Computed values

SevenNet-l3i5 (machine-learned potential) predicts that Hf$_2$ZrSnO$_8$ (I-42m, No. 121) (remark: doubtful: the cell and its end members may not have kept one structure) has an energy of mixing from HfZrO4 and HfSnO4 in the P-4m2 structure of -8.848 meV/atom.